Q: What does r2SCAN+rVV10 give for Ca4HgCl8 in C2/m?
A: The calculated minimum vertical band gap in the presence of SOC is 4.00 eV.

Q: What does HSE06 give for Sr2CaTe3 in Immm?
A: The calculated electronic band gap is 2.38 eV.

Task: estimate the r2SCAN+rVV10 result for KInGe2Cl8 in No. 2.
Answer: 3p-projected electron count per K site in the occupied bands 6.0, DOS-weighted average of E − E_VBM over occupied K 3p states -11.81 eV, 5s-projected electron count per In site in the occupied bands 0.8, DOS-weighted average of E − E_VBM over occupied In 5s states -6.56 eV, 5p-projected electron count per In site in the occupied bands 1.4 and 4s-projected electron count per Ge site in the occupied bands 1.9

Q: What does r2SCAN give for intermetallic La3Ni8Zn in No. 160?
A: The ωp is 1.99 eV, the r.m.s. Fermi speed is 2.08 ×10⁵ m/s, the electrical resistivity times electron MFP is 28.1 ×10⁻¹⁶ Ω m², the minimum plasma energy ħω_p is 1.41 eV, the ωp,max is 2.22 eV and the product of bulk resistivity and mean free path (ρ0λ) along the optimal axis is 22.8 ×10⁻¹⁶ Ω m².

Q: What does r2SCAN+rVV10 give for C15H18ClIN2O2Pt in P-1?
A: The mean Bader atomic volume of chlorine is 29.5 Å^3.

Task: estimate the r2SCAN result for intermetallic Sc3Mg2Ru in No. 65 (remark: metallic, and in good metals electrons carry most of the heat).
Answer: K/G 1.76, longitudinal sound velocity vL 5.56 km/s, S-wave velocity VS 3.16 km/s, vm 3.52 km/s, θD 380 K and lower limit of lattice thermal conductivity 0.87 W/(m·K)

Q: What does r2SCAN+rVV10 give for TeSeBr in No. 63?
A: The L* value is 78, the colour parameter a* is 0.00, the b* coordinate in CIELAB colour space is 2 and the colour coordinate C* (CIELAB) is 2.

Task: estimate the HSE06 result for Tl2ScF5 (thallium scandium fluoride) in No. 15.
Answer: calculated Eg (direct) 5.18 eV, calculated Eg^SOC 4.86 eV and calculated minimum vertical band gap in the presence of SOC 5.02 eV

Task: estimate the r2SCAN+rVV10 result for Sn3PSe2 in No. 139.
Answer: shear elastic modulus 25.7 GPa, modulus of elasticity 67.1 GPa, Poisson ratio 0.31, crystal density 6.07 g/cc, hydrostatic bulk modulus 56.5 GPa and universal elastic anisotropy (AU) 2.4

Q: What does r2SCAN give for olivine-type Mg2SiS4 in Pnma?
A: The shear elastic modulus is 33.5 GPa, the modulus of elasticity is 84.7 GPa, the Poisson ratio is 0.26, the crystal density is 2.43 g/cc, the hydrostatic bulk modulus is 59.1 GPa and the universal elastic anisotropy (AU) is 0.27.

Task: estimate the r2SCAN+rVV10 result for CsRb2InP2 (cesium rubidium indium phosphide) in No. 72.
Answer: Rb quadrupolar coupling magnitude 24.2 MHz, highest nuclear quadrupole resonance frequency of rubidium 12.7 MHz, electric field gradient Vzz at In -1.93 ×10²¹ V/m², indium electric field gradient (EFG) asymmetry parameter 0.55, In quadrupolar coupling magnitude 36.0 MHz and highest nuclear quadrupole resonance frequency of indium 5.85 MHz

Q: What does r2SCAN+rVV10 give for Ca2YbCu2O4Br2 in I4/mmm?
A: The V/N is 15.7 Å3/atom.

Task: estimate the r2SCAN result for Sc3IrIn2 in Cmmm.
Answer: mean Bader atomic volume of scandium 11.8 Å^3, mean Bader atomic volume of iridium 30.4 Å^3 and mean Bader atomic volume of indium 28.2 Å^3

Task: estimate the r2SCAN result for intermetallic Mg3Ag2 in No. 139.
Answer: calculated electronic band gap 0.00 eV

Task: estimate the r2SCAN result for Rb3EuSb2O6 in No. 164.
Answer: energy above the convex hull 0.0 meV atom⁻¹, cohesive energy per atom 4.22 eV atom⁻¹, crystal density 4.99 g/cc and energy of formation including the spin-orbit interaction -2.007 eV atom⁻¹

Task: estimate the r2SCAN+rVV10 result for Ag(NH3)CN in Pbcm.
Answer: electron effective mass along a 0.44 m₀, conduction-band effective mass along c 0.51 m₀ and electron effective mass along the b axis 4.4 m₀

Q: What does r2SCAN+rVV10 give for RbMgAuSe2 (rubidium magnesium gold selenide) in No. 67?
A: The hydrostatic bulk modulus is 25.3 GPa.

Task: estimate the r2SCAN result for Pt5GeSb in No. 123.
Answer: 5d-projected electron count per Pt site in the occupied bands 9.0, band center ε_5d − EF of occupied Pt states -3.68 eV, 4s-projected electron count per Ge site in the occupied bands 1.5, band center ε_4s − EF of occupied Ge states -9.37 eV, 4p-projected electron count per Ge site in the occupied bands 2.7 and band center ε_4p − EF of occupied Ge states -5.43 eV

Q: What does r2SCAN+rVV10 shifted to the HSE06 gap give for HfS2 in R-3m?
A: The calculated absorption onset energy minus bandgap is 1.19 eV, the direct optical absorption onset E_onset at 10 μm⁻¹ is 3.04 eV, the direct absorption coefficient at 589 nm is 0.00 per μm and the ideal PCE at 0.5 μm absorber thickness (direct transitions only) is 2.6 %.

Task: estimate the r2SCAN result for Lu3PtAl3Si2 (lutetium platinum aluminum silicide) in No. 189.
Answer: bare conduction-electron plasma energy Ep 3.46 eV, lowest principal unscreened plasma frequency 3.05 eV, energy of the lowest-lying plasmon 16.23 eV, fraction of incident sunlight absorbed by an opaque specimen 49 %, luminous transmittance of a 10 nm thick film 18 % and width of the hyperbolic region 0.00 eV

Task: estimate the r2SCAN result for Ce3AlC in Pm-3m (remark: metallic, and in good metals electrons carry most of the heat).
Answer: K/G 1.30, longitudinal sound velocity vL 4.41 km/s, S-wave velocity VS 2.71 km/s, vm 3.00 km/s, θD 306 K and lower limit of lattice thermal conductivity 0.64 W/(m·K)

Q: What does r2SCAN give for intermetallic Y2Rh3PtIn2 in No. 156?
A: The calculated electronic band gap is 0.00 eV.

Q: What does r2SCAN give for La4Rh3Ge in Pmm2?
A: The L* value is 79, the colour parameter a* is 1, the b* coordinate in CIELAB colour space is 2 and the colour coordinate C* (CIELAB) is 3.

Q: What does r2SCAN+rVV10 give for Cs3SmEr2Se6 (cesium samarium erbium selenide) in No. 12?
A: The V/N is 31.9 Å3/atom.

Q: What does r2SCAN+U give for SrMgMn(PO4)2 in No. 2?
A: The maximum spin moment within an atomic sphere is 4.14 Bohr magnetons.

Q: What does HSE06 give for I2Cl in No. 5?
A: The calculated electronic band gap is 2.26 eV.

Task: estimate the r2SCAN+rVV10 result for Ba4Hf3S10 (barium hafnium sulfide) in No. 139.
Answer: hole eff. mass (ab plane) 1.5 m₀ and effective mass of holes in the c direction 2.2 m₀

Task: estimate the r2SCAN result for intermetallic DyCu4In in No. 216.
Answer: interband part of Im ε(ω) at a photon energy of 0.5 eV 0.05, interband part of Im ε(ω) at a photon energy of 0.75 eV 4.5, interband part of Im ε(ω) at a photon energy of 1 eV 35, interband part of Im ε(ω) at a photon energy of 1.25 eV 54, interband part of Im ε(ω) at a photon energy of 1.5 eV 91 and interband part of Im ε(ω) at a photon energy of 2 eV 36

Task: estimate the r2SCAN result for intermetallic Ca2GaSn2 in No. 12.
Answer: L* value 77, colour parameter a* 3, b* coordinate in CIELAB colour space -7 and colour coordinate C* (CIELAB) 7

Task: estimate the r2SCAN result for La2FeAl4Ge2 in I4/mmm.
Answer: elastic stiffness C11 163 GPa, elastic stiffness C12 36.3 GPa, elastic stiffness C13 35.2 GPa, elastic stiffness C33 156 GPa, elastic stiffness C44 46.6 GPa and elastic stiffness C66 67.3 GPa

Q: What does r2SCAN give for Sr6In2O (strontium indium oxide) in No. 225?
A: The C_abs/V of a small sphere in water (400–700 nm) is 31 μm²/μm³ and the C_abs/V of a small sphere in water (700–1350 nm) is 5.6 μm²/μm³.

Task: estimate the r2SCAN result for intermetallic Zr7Ta in No. 225.
Answer: V/N 22.5 Å3/atom